Calculated properties

thermal ALD of W on W(110) from WCl5, then O2, then H2, doses: 10 Pa for 2 s then 100 Pa for 10 s then 100 Pa for 10 s, with 5 s purges by a mean-field microkinetic model on RPBE//rev-vdW-DF2 (worse than guessing on published processes) (remark: this model missed its lab check; saturation is unsure, as dense layers rebuild the surface; no growth of W, with solid W17O47 favoured; that may be false, as this functional puts deposition too far uphill) → net growth per cycle (GPC) of W at 200 °C 0.00 atoms/nm², net growth per cycle (GPC) of W at 300 °C 0.00 atoms/nm², net growth per cycle (GPC) of W at 400 °C 0.00 atoms/nm²